{"formula": "Cr2W", "case": "(10-10)-cut slab, ≈8 Å thick, Cr → Mo substitution at the outermost Cr sites", "xc": "r2SCAN meta-GGA", "D(E) averaged from about 0.2 eV below to about 0.2 eV above E_F [states/eV per atom]": 1.030}
{"formula": "monoclinic Sn3Pd2Sr3(010) slab", "sg": "C2/m", "case": "4.7 Å thin film", "xc": "HSE12s", "remark": "doubtful", "D(E) averaged from about 0.2 eV below to about 0.2 eV above E_F [states/eV per atom]": 0.358}
{"formula": "monoclinic Ga4YMg2(100) slab", "sg": "C2/c", "case": "8.1 Å thin film", "xc": "HISS", "D(E) averaged from about 0.2 eV below to about 0.2 eV above E_F [states/eV per atom]": 0.419}
{"formula": "monoclinic Ni2Ir5Fe2(100) slab", "sg": "C2/m", "case": "10.5 Å thin film", "xc": "HISS", "remark": "not the ground state", "D(E) averaged from about 0.2 eV below to about 0.2 eV above E_F [states/eV per atom]": 0.333, "spin polarization P close to the Fermi level [%]": -14.46, "highest spin magnetic moment among all atomic sites [Bohr magnetons]": 3.515}
{"formula": "orthorhombic Zn6Ni5Mn(001) slab", "sg": "Immm", "case": "16.9 Å thin film", "xc": "DFT (PBEsol)", "D(E) averaged from about 0.2 eV below to about 0.2 eV above E_F [states/eV per atom]": 0.457, "spin polarization P close to the Fermi level [%]": -25.79, "highest spin magnetic moment among all atomic sites [Bohr magnetons]": 3.226}
{"formula": "cubic PtRhGe(110) slab", "sg": "F-43m", "case": "4.1 Å thin film", "xc": "HSE06 hybrid DFT", "D(E) averaged from about 0.2 eV below to about 0.2 eV above E_F [states/eV per atom]": 0.607}
{"formula": "tetragonal CoIrGe4", "sg": "P4/mmm", "xc": "HSE06 hybrid DFT", "D(E) averaged from about 0.2 eV below to about 0.2 eV above E_F [states/eV per atom]": 0.277}
{"formula": "tetragonal Nb2ZrN(100) slab", "sg": "P4/nmm", "case": "9.8 Å thin film", "xc": "HISS", "D(E) averaged from about 0.2 eV below to about 0.2 eV above E_F [states/eV per atom]": 0.510}
{"formula": "monoclinic Ag2PtBa4", "sg": "C2/m", "xc": "r2SCAN meta-GGA", "D(E) averaged from about 0.2 eV below to about 0.2 eV above E_F [states/eV per atom]": 0.573}
{"formula": "orthorhombic Ni2MgAs(010) slab", "sg": "Cmcm", "case": "14.4 Å thin film", "xc": "mTASK", "D(E) averaged from about 0.2 eV below to about 0.2 eV above E_F [states/eV per atom]": 0.370}
{"formula": "TaMo10", "sg": "C2/m", "case": "(110) surface, 4.1 Å film", "xc": "r2SCAN+SOC", "D(E) averaged from about 0.2 eV below to about 0.2 eV above E_F [states/eV per atom]": 0.879}
{"formula": "orthorhombic Cu7Ag3(110) slab", "sg": "Pmmm", "case": "4.0 Å thin film", "xc": "DFT (PBEsol)", "remark": "doubtful", "D(E) averaged from about 0.2 eV below to about 0.2 eV above E_F [states/eV per atom]": 0.276}
{"formula": "hexagonal AuSrAs(11-20) slab", "sg": "P-6m2", "case": "6.6 Å thin film", "xc": "MS-B86bl", "D(E) averaged from about 0.2 eV below to about 0.2 eV above E_F [states/eV per atom]": 0.195}
{"formula": "trigonal Pd2ScMg2(10-10) slab", "sg": "P-3m1", "case": "11.7 Å thin film", "xc": "r2SCAN+SOC", "D(E) averaged from about 0.2 eV below to about 0.2 eV above E_F [states/eV per atom]": 0.453}
{"formula": "hexagonal Fe3As(0001) slab", "sg": "P6_3/mmc", "case": "10.5 Å thin film", "xc": "DFT-LDA", "D(E) averaged from about 0.2 eV below to about 0.2 eV above E_F [states/eV per atom]": 1.060, "spin polarization P close to the Fermi level [%]": -26.16, "highest spin magnetic moment among all atomic sites [Bohr magnetons]": 2.433}
{"formula": "monoclinic Nb10Ta(110) slab", "sg": "C2/m", "case": "9.6 Å thin film", "xc": "DFT (PBEsol)", "D(E) averaged from about 0.2 eV below to about 0.2 eV above E_F [states/eV per atom]": 1.077}